crystal	symmetry	theory	result
triclinic NaHg2MnCl8	P-1	HSE06	calculated minimum direct band gap 2.14 eV; calculated energy gap including spin-orbit interaction 1.90 eV
monoclinic CuCr2(P2O7)2	P21/c	HSE06	calculated minimum direct band gap 3.75 eV
tetragonal Rb2FeCrF6	I4/mmm	HSE06	calculated minimum direct band gap 4.31 eV
C9H12F9OP	R3c	HSE06	calculated minimum direct band gap 7.46 eV; calculated energy gap including spin-orbit interaction 7.46 eV